Formula & Space group & Method & Result \\
\hline
Be2Se3Zn & Cmc21, No. 36 & HSE06 & calculated least direct gap 4.10 eV \\
NaLiZnCl4 & I-4 & r2SCANh & calculated least direct gap 6.05 eV; density 2.31 g/cm³; energy above competing phases 34 meV/atom \\
Cr2Te4V & C2/m, No. 12 & PBE & net magnetic moment 0.5 μB/atom \\
Ir2Mn5NPt & P4/mmm, No. 123 & r2SCAN & net magnetic moment 0.0 μB/atom \\